DFT results

GGA-PBEsol predicts that Ba6N2AsP in Fm-3m (remark: doubtful: the cell and its end members may not have kept one structure) has a Ba3NAs–Ba3NP mixing energy (Pm-3m endmembers as reference) of 0.458 meV per atom.